DFT results

## amorphous SiO2 of ordinary density, built by bond switching, one H2 molecule, at one cell's lowest site, centred 2.81 Å from the nearest atom of the undisturbed glass, closest contact H to O 2.57 Å
r2SCAN on r2SCAN+rVV10 geometries results
remark: not checked against measurements; the glass is a bond-switching model
incorporation energy E_inc (free-gas reference, negative means bound): -0.02 eV

## tantalum disilicide (P6₂22, #180), sodium substitutional on tantalum
RPBE on r2SCAN geometries results
remark: not checked against measurements
heat of solution of sodium (references: bulk Na and bulk Ta): 3.78 eV

## tantalum monocarbide (Fm3̄m, #225), Cl bound to the Ta vacancy, Cl next to 5 Ta and 9 C, host C displaced off the lattice sites, including the vacancy's formation, Cl taken from HCl with release of H2, removed Ta referred to the pure element
r2SCAN results
remark: not checked against measurements
solution energy without ZPE correction: 8.04 eV
dissolution energy including zero-point vibrational energy: 8.04 eV

## titanium trialuminide (I4/mmm, #139), Cl bound to the Al vacancy, the lowest of the inequivalent Al sites, Cl next to 4 Ti and 8 Al, including the vacancy's formation, Cl taken from Cl2 gas, removed Al referred to the pure element
PBEsol on rescaled r2SCAN geometries results
remark: not checked against measurements
solution energy without ZPE correction: 0.96 eV
solution energy including r2SCAN zero-point energy: 0.98 eV

## extra Rb atom in amorphous fluorosilicate glass (SiOF) with 7% F, charge +1, Fermi level at mid-gap, mean over cells' lowest sites
DD-PBE0 on r2SCAN geometries results
remark: not checked against measurements; the glass is a bond-switching model
formation energy with μ_Rb set to the energy of an isolated Rb atom: -3.93 eV

## tantalum heminitride (P3̄1m, #162), O bound to the Ta vacancy, O next to 5 Ta and 2 N, including the vacancy's formation, O taken from O2 gas, removed Ta referred to the pure element
PBEsol on rescaled r2SCAN geometries results
remark: not checked against measurements
solution energy without ZPE correction: -0.56 eV
solution energy including r2SCAN zero-point energy: -0.53 eV

## nickel monosilicide (Pnma, #62), manganese at an interstitial site
optB86b-vdW on r2SCAN geometries results
remark: not checked against measurements; it pushes an atom of Ni off its site
E_sol(Mn) vs. bulk Mn: 1.06 eV

## an extra Mg atom in amorphous WN, relaxed from the largest voids, mean over sites
PBEsol on r2SCAN geometries results
remark: not checked against measurements; a learned potential made the glass; the glass settled further at some sites
insertion energy relative to bulk Mg: -1.39 eV